Zn replacing Mo at the (112)[1$\bar{1}$0] STGB in C11b MoSi$_2$ (areal solute density 1/0.82 nm⁻²) was studied in RPBE (remark: not checked against measurements), where its solute binding energy at the most stable site relative to a substitutional site in bulk MoSi$_2$, negative if bound equals -0.84 eV.
Within DFT-r2SCAN, Al substituting for Mo at the coincidence interface of tetragonal MoSi2(110) with TiN(001) (substituting for Mo 1.4 Å from the interface plane, one solute atom per 1.06 nm², matched at 6:12 surface cells, rotated by 1.7°, TiN strained by 2.7% and -3.8%) (remark: not checked against measurements; an idealized interface, with no sites tried inside the TiN; a lower, rearranged form isn't counted) is found to have an E$_{seg}$ vs. substitutional solute in bulk MoSi$_2$ (E$_{seg}$ < 0: segregation favored) of -1.90 eV.